Relaxed structures from a DFT study of Si on Hf's site near the interface of monoclinic HfO2(001) on amorphous SiO2

They can include metastable forms and reference structures, such as a clean host or a free molecule. Learned potentials proposed many of the starting structures, and made any amorphous part.

A periodic cell (Hf49O178Si40, charge +2), relaxed in r2SCAN:
267
Lattice="11.4649 0 0 0.1224 11.5557 0 0 0 26.6217" pbc="T T T"
O 0.543 4.091 0.039
O 2.897 8.66 0.046
O 10.483 1.855 0.087
O 7.948 8.867 0.103
O 3.44 11.329 0.078
O 1.213 6.737 0.234
O 6.105 4.167 0.288
O 2.775 2.302 0.507
O 0.598 9.309 0.491
O 7.451 0.275 0.602
O 9.661 5.294 0.561
Hf 5.68 11.419 0.622
O 5.5 7.009 0.713
Hf 3.584 6.795 0.88
Hf 10.001 9.033 0.954
Hf 0.772 2.251 1.2
Hf 7.727 4.52 1.201
Hf 9.117 0.815 1.376
Hf 4.689 3.206 1.363
Hf 2.396 10.107 1.51
Hf 0.136 5.59 1.576
Hf 6.829 8.02 1.649
O 1.174 0.328 1.773
O 8.286 2.719 1.792
O 3.583 4.933 1.75
O 5.825 9.745 1.852
O 10.645 7.377 2.011
O 5.452 1.475 2.358
O 10.118 10.719 2.395
O 0.904 3.781 2.541
O 7.747 6.186 2.45
O 3.262 8.366 2.513
O 10.798 1.772 2.736
O 8.61 8.695 2.709
O 6.283 4.056 2.808
O 3.823 10.99 2.773
O 1.626 6.27 2.885
O 3.528 2.878 3.245
O 8.127 0.59 3.27
O 10.327 5.135 3.253
O 1.225 9.752 3.261
O 5.879 7.606 3.47
Hf 0.197 0.018 3.632
Hf 7.12 2.319 3.652
Hf 2.61 4.64 3.703
Hf 9.484 6.985 3.683
Hf 4.815 9.37 3.692
Hf 3.954 1.072 4.006
Hf 10.843 3.366 4.136
Hf 6.312 5.717 4.136
Hf 1.733 7.956 4.089
Hf 8.652 10.33 4.066
O 1.914 0.816 4.422
O 6.633 10.071 4.433
O 8.827 3.078 4.511
O 4.311 5.44 4.467
O 11.199 7.562 4.589
O 5.833 1.353 5.028
O 1.281 3.644 5.109
O 8.219 5.946 5.119
O 3.591 8.273 5.067
O 10.528 10.562 5.05
O 11.119 1.489 5.341
O 4.351 10.737 5.322
O 6.556 3.82 5.387
O 8.918 8.415 5.358
O 2.052 6.08 5.491
O 1.341 8.967 5.931
O 8.26 11.35 5.909
O 3.57 2.041 5.955
O 10.486 4.393 6.005
O 5.973 6.61 6.033
Hf 6.262 11.029 6.247
Hf 1.567 1.745 6.281
Hf 8.445 4.092 6.328
Hf 3.948 6.435 6.347
Hf 10.825 8.655 6.315
Hf 9.873 0.458 6.69
Hf 5.271 2.825 6.708
Hf 3.107 9.667 6.659
Hf 0.733 5.087 6.767
Hf 7.702 7.386 6.763
O 2.05 11.399 7.021
O 8.925 2.269 7.13
O 6.746 9.197 7.097
O 4.234 4.595 7.16
O 11.297 6.873 7.258
O 4.169 8.097 7.531
O 6.168 1.123 7.641
O 1.633 3.439 7.73
O 10.855 10.315 7.654
O 8.594 5.712 7.796
O 4.763 10.609 7.895
O 0.086 1.312 7.951
O 6.974 3.695 7.979
O 9.345 8.232 8.006
O 2.481 6.265 8.228
O 8.796 0.127 8.53
O 2.036 9.16 8.55
O 4.301 2.516 8.627
O 6.584 7.061 8.678
O 11.207 4.765 8.76
Hf 5.609 8.854 8.807
Hf 7.831 1.906 8.875
Hf 1.048 11.066 8.852
Hf 3.244 4.235 8.992
Hf 10.226 6.527 9.021
Hf 4.643 0.636 9.245
Si 2.24 7.627 9.211
Hf 9.352 9.874 9.32
Hf 0.073 2.844 9.385
Hf 7.015 5.237 9.427
O 2.646 0.373 9.511
O 7.38 9.52 9.701
O 9.535 2.519 9.836
O 5.018 4.937 9.843
O 0.752 7.371 9.905
O 6.528 0.812 10.25
O 3.577 7.878 10.217
O 11.255 10.024 10.23
O 1.933 3.018 10.324
O 8.879 5.414 10.415
O 0.367 0.903 10.494
O 7.222 3.29 10.543
O 5.101 10.059 10.489
O 9.654 7.862 10.639
O 2.78 5.28 10.752
O 4.245 1.447 11.163
O 8.939 10.892 11.152
O 11.171 3.551 11.422
Hf 2.22 1.102 11.477
O 6.576 6.123 11.466
Hf 9.135 3.615 11.62
Hf 7.008 10.385 11.561
Hf 4.58 5.714 11.713
Hf 6.072 2.133 11.792
Hf 11.465 8.248 11.779
O 2.545 10.711 11.782
Hf 3.8 9.294 11.86
Hf 10.718 11.509 11.863
Hf 1.478 4.385 12.002
O 0.333 6.083 12.042
Hf 8.376 7.008 12.089
O 7.438 8.687 12.39
O 1.98 8.094 12.503
O 4.868 3.816 12.564
O 9.575 1.585 12.809
O 11.023 9.865 12.768
O 7.127 0.601 12.863
O 2.473 2.743 12.921
O 7.568 3.013 13.043
O 9.21 5.112 12.973
O 4.326 7.517 12.958
O 5.256 10.478 13.004
O 0.721 0.695 13.145
O 2.887 5.541 13.224
O 10.18 7.445 13.198
O 0.212 5.538 13.425
Si 2.806 7.127 13.545
Si 8.185 1.624 13.647
Si 3.918 2.95 13.619
O 4.784 1.537 13.654
Si 10.039 6.003 14.104
Si 5.135 11.523 14.253
O 1.602 9.986 14.358
Si 0.817 11.413 14.535
O 8.504 6.679 14.643
O 2.408 7.566 15.049
O 3.775 3.501 15.077
O 3.844 11.086 15.056
O 10.768 11.107 15.08
O 8.141 1.605 15.258
O 6.15 0.089 15.371
O 10.525 5.365 15.546
Si 1.631 8.904 15.571
O 8.988 9.13 15.638
O 1.51 0.558 15.774
O 11.541 8.68 15.943
Si 8.424 7.631 15.96
Si 10.381 9.838 16.041
Si 6.838 1.287 16.226
O 5.903 2.621 16.344
Si 2.879 11.216 16.346
Si 4.572 3.555 16.488
O 6.917 7.716 16.477
O 4.826 5.129 16.707
O 2.42 9.7 16.755
Si 10.456 5.817 17.132
O 9.3 6.953 17.153
O 0.414 6.467 17.519
O 10.318 10.411 17.526
O 3.508 0.394 17.551
O 3.536 3.022 17.588
O 4.684 7.668 17.649
O 7.184 0.75 17.697
Si 6.19 8.27 17.809
O 6.421 9.857 17.83
Si 4.351 6.098 17.929
O 10.179 4.677 18.282
O 2.802 5.933 18.259
Si 3.14 1.712 18.438
Si 7.072 11.043 18.724
O 1.57 1.654 18.764
Si 1.365 6.354 18.822
Si 10.124 10.612 19.109
O 5.229 5.574 19.174
O 6.763 7.702 19.225
O 8.519 10.693 19.377
O 10.781 0.395 19.545
O 1.435 7.757 19.596
O 4.069 1.728 19.736
Si 10.841 4.398 19.779
O 0.767 5.226 19.811
Si 0.459 1.461 19.937
O 10.819 9.38 19.9
O 5.968 11.313 19.866
O 11.145 2.854 20.076
Si 6.285 6.403 20.063
O 7.541 5.467 20.377
Si 0.803 8.931 20.484
O 1.882 10.152 20.473
Si 4.9 0.752 20.716
O 9.917 4.864 21.026
O 1.262 1.005 21.289
O 5.964 1.657 21.518
O 5.516 6.772 21.451
Si 8.438 4.996 21.632
Si 2.273 11.23 21.636
O 3.879 11.537 21.603
O 5.293 4.146 21.948
O 0.6 8.473 22.03
O 7.829 3.573 22.191
Si 6.325 2.968 22.372
Si 5.075 5.647 22.528
O 8.365 6.153 22.791
O 3.572 5.776 23.043
O 1.784 10.572 23.06
Si 0.782 9.308 23.4
O 6.013 5.785 23.845
O 6.075 2.469 23.906
O 10.817 9.808 23.949
Si 7.394 6.562 24.038
O 10.129 0.7 24.312
O 1.693 4.726 24.338
O 7.115 8.13 24.279
O 11.25 2.988 24.397
Si 3.222 5.174 24.511
O 8.304 10.385 24.469
O 3.526 1.425 24.57
O 1.328 8.341 24.579
O 10.679 5.488 24.766
Si 9.828 10.757 24.779
Si 4.804 2.429 24.877
O 4.117 3.879 24.921
Si 0.33 4.366 25.047
Si 11.087 1.617 25.184
Si 7.286 9.407 25.27
O 8.106 5.998 25.402
O 3.474 6.237 25.65
O 1.118 1.076 25.672
O 5.955 10.207 25.682
Si 9.674 6.198 25.802
Si 2.753 1.099 25.958
O 10.133 7.709 26.019
Si 1.395 8.207 26.175
O 5.201 1.83 26.358
O 9.981 10.772 26.407

A periodic cell (Hf49O178Si40), relaxed in r2SCAN:
267
Lattice="11.4649 0 0 0.1224 11.5557 0 0 0 26.6217" pbc="T T T"
O 10.507 1.818 0.118
O 0.548 4.064 0.055
O 2.894 8.623 0.058
O 7.949 8.824 0.105
O 3.46 11.308 0.083
O 1.181 6.718 0.209
O 6.162 4.135 0.31
O 2.794 2.282 0.514
O 9.652 5.282 0.527
O 0.6 9.299 0.486
O 7.459 0.25 0.604
O 5.466 6.992 0.741
Hf 5.689 11.392 0.674
Hf 3.555 6.756 0.943
Hf 10.012 8.998 0.983
Hf 0.796 2.213 1.23
Hf 7.775 4.462 1.242
Hf 9.126 0.768 1.403
Hf 4.734 3.166 1.39
Hf 2.416 10.069 1.525
Hf 0.139 5.558 1.586
Hf 6.835 7.967 1.662
O 1.218 0.305 1.802
O 8.332 2.67 1.823
O 3.622 4.872 1.761
O 5.866 9.712 1.878
O 10.671 7.346 2.035
O 5.472 1.422 2.362
O 10.13 10.675 2.407
O 7.757 6.141 2.454
O 3.285 8.336 2.52
O 0.918 3.747 2.552
O 8.624 8.642 2.715
O 10.829 1.718 2.761
O 6.31 3.987 2.829
O 1.681 6.231 2.827
O 3.852 10.941 2.785
O 10.319 5.073 3.219
O 1.207 9.685 3.211
O 8.128 0.538 3.269
O 3.532 2.812 3.256
O 5.898 7.558 3.479
Hf 7.141 2.266 3.706
Hf 2.627 4.589 3.713
Hf 9.499 6.94 3.718
Hf 4.848 9.327 3.722
Hf 0.346 11.524 3.659
Hf 3.97 1.019 4.053
Hf 1.748 7.912 4.089
Hf 8.653 10.29 4.094
Hf 10.858 3.318 4.162
Hf 6.343 5.663 4.153
O 1.945 0.675 4.491
O 8.857 2.998 4.546
O 4.342 5.37 4.454
O 6.656 10.013 4.46
O 11.225 7.439 4.65
O 5.847 1.306 5.037
O 10.556 10.5 5.05
O 1.299 3.576 5.112
O 8.237 5.905 5.111
O 3.609 8.207 5.061
O 4.393 10.671 5.348
O 11.161 1.428 5.367
O 6.591 3.767 5.409
O 2.077 6.012 5.438
O 8.949 8.387 5.352
O 1.356 9.012 5.819
O 8.296 11.317 5.906
O 3.582 1.967 5.968
O 10.496 4.424 5.958
O 5.988 6.556 6.021
Hf 3.982 6.363 6.341
Hf 10.835 8.712 6.287
Hf 6.3 10.94 6.328
Hf 1.593 1.589 6.38
Hf 8.458 4.041 6.372
Hf 0.795 4.931 6.741
Hf 3.156 9.584 6.68
Hf 9.918 0.419 6.767
Hf 5.286 2.748 6.754
Hf 7.686 7.361 6.804
O 6.794 9.15 7.134
O 9.01 2.262 7.194
O 4.274 4.546 7.165
O 2.125 11.295 7.171
O 0.178 7.005 7.415
O 4.187 7.997 7.543
O 10.878 10.263 7.649
O 6.196 1.049 7.656
O 1.66 3.335 7.702
O 8.608 5.649 7.776
O 4.756 10.505 7.939
O 0.119 1.232 7.989
O 7.001 3.629 8.008
O 9.399 8.129 7.976
O 2.379 6.059 8.109
O 1.876 8.861 8.343
O 8.741 0.063 8.488
Si 1.409 7.326 8.537
O 4.308 2.455 8.599
O 11.179 4.702 8.631
O 6.663 7.017 8.672
Hf 7.878 1.875 8.942
Hf 3.318 4.196 9.048
Hf 5.518 8.748 9
Hf 10.097 6.451 9.123
Hf 1.159 10.842 9.076
Hf 4.69 0.566 9.322
Hf 9.199 9.813 9.327
Hf 0.143 2.81 9.389
Hf 7.041 5.206 9.493
O 2.708 0.269 9.664
O 7.266 9.475 9.772
O 9.624 2.359 9.941
O 5.08 4.896 9.864
O 0.543 7.122 9.893
O 11.01 10.094 10.175
O 6.556 0.843 10.265
O 2.009 3.031 10.276
O 8.966 5.321 10.402
O 0.443 0.867 10.544
O 4.46 7.746 10.489
O 5.003 10.244 10.54
O 7.328 3.28 10.559
O 2.823 5.381 10.714
O 9.647 7.867 10.655
O 1.825 9.616 10.778
O 4.301 1.596 11.121
O 8.847 10.993 11.099
O 11.276 3.732 11.319
O 6.719 6.1 11.502
Hf 2.303 1.091 11.578
Hf 4.637 6.051 11.612
Hf 0.112 8.512 11.614
Hf 6.946 10.45 11.642
Hf 9.222 3.612 11.651
Hf 10.494 0.067 11.808
Hf 6.097 2.221 11.824
Hf 3.562 9.367 11.795
Hf 1.648 4.397 12.01
Hf 8.401 7.061 12.363
O 7.592 8.792 12.395
O 1.821 7.81 12.514
O 3.15 11.152 12.501
O 4.948 3.83 12.561
O 10.884 9.951 12.717
O 7.186 0.722 12.885
O 9.608 1.693 12.864
O 2.531 2.784 12.919
O 0.659 0.687 13.117
O 7.608 3.135 13.082
O 9.476 5.003 13.059
O 10.517 7.243 13.084
O 4.215 7.795 13.09
O 5.507 10.469 13.132
O 3.166 5.583 13.188
O 0.647 5.246 13.451
Si 4.002 3.006 13.603
Si 2.802 7.11 13.601
O 4.785 1.548 13.697
Si 8.197 1.746 13.691
Si 10.668 5.787 13.855
O 8.129 6.928 14.348
O 1.537 9.919 14.303
Si 5.141 11.52 14.281
Si 0.801 11.383 14.48
O 3.812 3.556 15.067
O 2.302 7.5 15.1
O 10.768 11.124 15.102
O 3.932 10.944 15.151
O 8.149 1.709 15.31
O 6.132 0.203 15.43
O 10.562 5.5 15.457
Si 1.541 8.867 15.546
O 8.905 9.182 15.525
O 1.554 0.528 15.679
Si 8.234 7.7 15.741
O 11.445 8.673 15.904
Si 10.3 9.835 15.989
Si 6.835 1.379 16.26
Si 2.867 11.163 16.321
O 5.922 2.724 16.429
O 6.776 7.843 16.401
Si 4.556 3.609 16.491
O 2.301 9.684 16.742
O 4.778 5.183 16.762
O 9.073 6.93 16.925
Si 10.323 5.917 17.007
O 3.486 3.028 17.545
O 10.18 10.346 17.503
O 3.416 0.369 17.568
O 0.178 6.661 17.571
O 4.573 7.743 17.635
O 7.171 0.814 17.74
Si 6.091 8.331 17.763
Si 4.201 6.181 17.904
O 6.337 9.914 17.852
O 10.076 4.72 18.129
O 2.624 6.018 18.093
Si 3.066 1.725 18.386
O 1.491 1.706 18.71
Si 7.013 11.093 18.729
Si 1.224 6.414 18.765
Si 10.04 10.598 19.076
O 4.956 5.694 19.248
O 6.654 7.71 19.171
O 8.446 10.707 19.402
O 10.721 0.386 19.464
Si 10.722 4.414 19.621
O 1.379 7.75 19.642
O 3.973 1.763 19.707
O 0.666 5.213 19.695
Si 0.363 1.488 19.853
O 11.004 2.864 19.947
O 10.747 9.386 19.899
O 5.903 11.364 19.874
Si 6.134 6.451 20.04
O 7.363 5.453 20.3
Si 0.731 8.946 20.485
O 1.8 10.176 20.458
Si 4.805 0.798 20.69
O 9.787 4.898 20.858
O 1.151 1.042 21.225
O 5.852 1.708 21.509
Si 8.332 5.018 21.516
O 5.474 6.832 21.484
O 3.655 0.031 21.577
Si 2.172 11.278 21.6
O 5.235 4.191 21.974
O 0.547 8.497 22.037
O 7.767 3.594 22.121
Si 6.266 3 22.359
Si 5.044 5.697 22.555
O 8.305 6.184 22.671
O 1.695 10.628 23.035
O 3.551 5.816 23.099
Si 0.746 9.33 23.405
O 6.011 5.819 23.849
O 6.083 2.475 23.895
Si 7.407 6.588 23.976
O 10.773 9.784 23.971
O 7.13 8.152 24.248
O 10.136 0.68 24.341
O 11.236 2.966 24.424
O 1.722 4.641 24.354
Si 3.228 5.154 24.55
O 8.28 10.406 24.504
O 3.544 1.422 24.581
O 1.341 8.378 24.573
O 10.731 5.488 24.759
Si 9.809 10.747 24.813
Si 4.828 2.419 24.891
O 4.159 3.877 24.931
Si 0.346 4.337 25.066
Si 11.101 1.592 25.214
O 8.159 6.004 25.296
Si 7.278 9.395 25.291
O 1.138 1.053 25.676
O 3.447 6.2 25.703
O 5.943 10.175 25.715
Si 9.697 6.194 25.774
Si 2.775 1.082 25.971
O 10.149 7.701 26.021
Si 1.392 8.194 26.173
O 5.228 1.812 26.364
O 9.976 10.748 26.434

A periodic cell (Hf49O178Si40, charge +2), relaxed in HSE06:
267
Lattice="11.4649 0 0 0.1224 11.5557 0 0 0 26.6217" pbc="T T T"
O 10.501 1.835 0.117
O 0.538 4.083 0.064
O 2.901 8.652 0.092
O 7.956 8.838 0.106
O 3.454 11.328 0.108
O 6.153 4.149 0.33
O 1.218 6.743 0.253
O 2.797 2.299 0.539
O 9.641 5.301 0.539
O 0.609 9.306 0.525
O 7.462 0.259 0.639
Hf 5.698 11.401 0.641
O 5.494 7 0.752
Hf 3.581 6.787 0.916
Hf 10.016 9.015 0.971
Hf 0.792 2.233 1.22
Hf 7.762 4.491 1.252
Hf 9.135 0.789 1.407
Hf 4.717 3.198 1.391
Hf 0.135 5.588 1.586
Hf 2.408 10.098 1.552
Hf 6.838 8.004 1.665
O 1.195 0.312 1.807
O 8.311 2.689 1.833
O 3.604 4.919 1.78
O 5.84 9.727 1.878
O 10.653 7.364 2.044
O 5.468 1.466 2.386
O 10.138 10.696 2.43
O 7.755 6.171 2.482
O 0.908 3.777 2.552
O 3.275 8.35 2.569
O 8.624 8.672 2.728
O 10.823 1.749 2.75
O 6.31 4.032 2.843
O 3.846 10.968 2.803
O 1.637 6.258 2.897
O 10.312 5.108 3.231
O 8.151 0.56 3.299
O 3.541 2.86 3.256
O 1.251 9.734 3.307
O 5.894 7.586 3.49
Hf 0.214 -0.001 3.662
Hf 7.142 2.287 3.675
Hf 2.615 4.616 3.703
Hf 9.498 6.963 3.706
Hf 4.839 9.346 3.719
Hf 3.971 1.058 4.028
Hf 10.848 3.349 4.14
Hf 1.757 7.93 4.137
Hf 8.676 10.301 4.097
Hf 6.325 5.698 4.162
O 1.937 0.802 4.44
O 8.843 3.045 4.536
O 4.32 5.407 4.488
O 6.656 10.047 4.456
O 11.223 7.52 4.635
O 5.856 1.326 5.053
O 1.282 3.623 5.114
O 8.212 5.934 5.147
O 3.636 8.259 5.145
O 10.553 10.536 5.088
O 4.375 10.725 5.344
O 11.142 1.466 5.352
O 6.586 3.795 5.411
O 8.945 8.386 5.382
O 2.07 6.056 5.5
O 8.285 11.307 5.935
O 3.597 2.021 5.963
O 10.485 4.42 5.952
O 1.369 8.934 5.981
O 5.96 6.608 6.056
Hf 1.59 1.748 6.284
Hf 8.468 4.059 6.346
Hf 3.955 6.361 6.346
Hf 6.289 10.998 6.266
Hf 10.847 8.611 6.361
Hf 9.905 0.418 6.719
Hf 5.313 2.78 6.73
Hf 3.121 9.694 6.683
Hf 0.714 5.062 6.78
Hf 7.707 7.363 6.786
O 2.069 11.386 7.028
O 6.694 9.138 7.098
O 8.98 2.243 7.15
O 4.29 4.549 7.162
O 11.351 6.866 7.352
O 6.201 1.069 7.663
O 1.664 3.437 7.72
O 3.986 8.002 7.729
O 10.898 10.268 7.701
O 8.584 5.69 7.818
O 4.778 10.547 7.92
O 0.126 1.284 7.954
O 7.029 3.648 7.996
O 9.345 8.196 8.018
O 2.545 6.167 8.243
O 8.84 0.086 8.528
O 4.356 2.483 8.625
O 11.1 4.658 8.614
O 2.123 9.206 8.629
O 6.61 7.052 8.702
Hf 7.896 1.87 8.896
Hf 5.68 8.846 8.886
Hf 1.089 11.078 8.882
Hf 3.315 4.205 9.009
Si 2.706 7.672 9.011
Hf 10.2 6.457 9.074
Hf 4.691 0.609 9.265
Hf 0.111 2.846 9.369
Hf 9.402 9.821 9.357
O 2.684 0.384 9.519
Hf 7.08 5.216 9.456
O 7.402 9.564 9.693
O 9.595 2.425 9.892
O 5.114 4.9 9.864
O 1.088 7.525 9.945
O 3.877 7.876 10.218
O 6.567 0.833 10.267
O 1.983 3.029 10.275
O 11.315 10.047 10.276
O 8.945 5.36 10.424
O 0.413 0.919 10.517
O 7.295 3.281 10.547
O 5.15 10.133 10.514
O 0.468 6.359 10.568
O 9.729 7.92 10.637
O 2.928 5.307 10.738
O 8.978 10.946 11.127
O 4.288 1.46 11.154
O 11.229 3.695 11.316
Hf 2.268 1.128 11.47
O 6.684 6.119 11.514
Hf 9.192 3.615 11.611
Hf 7.055 10.468 11.566
Hf 4.675 5.759 11.717
Hf 11.494 8.341 11.74
Hf 6.106 2.178 11.802
O 2.577 10.724 11.794
Hf 1.543 4.479 11.943
Hf 3.872 9.346 11.887
Hf 10.734 11.552 11.885
O 7.503 8.774 12.345
Hf 8.353 7.03 12.395
O 1.982 8.005 12.463
O 4.929 3.831 12.559
O 9.603 1.613 12.846
O 2.506 2.817 12.844
O 10.933 9.867 12.782
O 7.157 0.654 12.882
O 7.596 3.054 13.043
O 4.367 7.61 12.978
O 5.284 10.527 13.02
O 9.406 4.988 13.061
O 0.735 0.692 13.159
O 3.073 5.571 13.185
O 10.452 7.209 13.162
O 0.585 5.241 13.458
Si 2.864 7.133 13.537
O 4.759 1.567 13.646
Si 3.932 3.007 13.593
Si 8.206 1.682 13.674
Si 10.6 5.716 13.9
Si 5.011 0.017 14.266
O 8.065 6.926 14.344
O 1.606 9.986 14.332
Si 0.82 11.409 14.547
O 2.42 7.571 15.025
O 3.786 3.543 15.054
O 3.858 11.097 15.068
O 10.782 11.102 15.111
O 8.139 1.666 15.283
O 6.147 0.164 15.376
O 10.495 5.396 15.477
Si 1.634 8.903 15.543
O 8.991 9.109 15.496
O 1.517 0.553 15.774
Si 8.244 7.675 15.757
O 11.55 8.675 15.904
Si 10.357 9.791 16.002
Si 6.83 1.352 16.244
Si 2.879 11.213 16.347
O 5.898 2.685 16.361
O 6.799 7.884 16.406
Si 4.549 3.596 16.483
O 4.77 5.168 16.734
O 2.416 9.696 16.731
O 9.065 6.87 16.916
Si 10.302 5.843 17.035
O 3.501 3.025 17.548
O 0.179 6.58 17.539
O 10.206 10.272 17.512
O 3.472 0.395 17.567
O 4.595 7.714 17.623
O 7.147 0.786 17.711
Si 6.1 8.319 17.783
Si 4.212 6.159 17.903
O 6.321 9.904 17.882
O 2.635 6.021 18.101
O 10.054 4.67 18.16
Si 3.094 1.734 18.416
O 1.523 1.69 18.724
Si 7.015 11.084 18.74
Si 1.215 6.378 18.76
Si 10.056 10.58 19.08
O 4.994 5.655 19.218
O 6.673 7.679 19.167
O 10.748 0.369 19.412
O 8.462 10.714 19.376
Si 10.725 4.374 19.647
O 1.32 7.72 19.629
O 4.007 1.77 19.724
O 0.668 5.173 19.683
Si 0.38 1.459 19.853
O 10.74 9.388 19.939
O 5.929 11.379 19.889
O 11.019 2.829 19.962
Si 6.151 6.419 20.035
O 7.382 5.433 20.309
Si 0.722 8.915 20.507
O 1.813 10.122 20.469
Si 4.82 0.793 20.714
O 9.8 4.865 20.881
O 1.154 0.99 21.218
Si 8.342 5 21.531
O 5.465 6.811 21.458
O 3.661 0.008 21.564
O 5.853 1.692 21.552
Si 2.184 11.236 21.597
O 5.25 4.184 21.989
O 7.775 3.582 22.14
O 0.549 8.47 22.06
Si 6.276 2.993 22.381
Si 5.049 5.692 22.548
O 8.314 6.174 22.674
O 1.714 10.6 23.037
O 3.556 5.804 23.094
Si 0.756 9.318 23.417
O 6.012 5.848 23.84
O 6.084 2.487 23.921
Si 7.415 6.598 23.966
O 10.791 9.79 23.987
O 7.154 8.164 24.241
O 10.158 0.688 24.345
O 11.241 2.983 24.428
O 1.726 4.663 24.375
Si 3.235 5.165 24.549
O 8.298 10.419 24.509
O 3.545 1.434 24.602
O 1.346 8.389 24.606
O 10.734 5.502 24.774
Si 9.826 10.759 24.813
Si 4.825 2.434 24.904
O 4.154 3.888 24.961
Si 0.347 4.353 25.07
Si 11.104 1.613 25.216
O 8.161 6.024 25.295
Si 7.298 9.403 25.279
O 1.142 1.098 25.712
O 3.462 6.223 25.694
O 5.964 10.184 25.709
Si 9.693 6.203 25.778
Si 2.782 1.103 25.991
O 10.164 7.701 26.045
Si 1.403 8.213 26.199
O 5.217 1.823 26.382
O 9.982 10.763 26.44
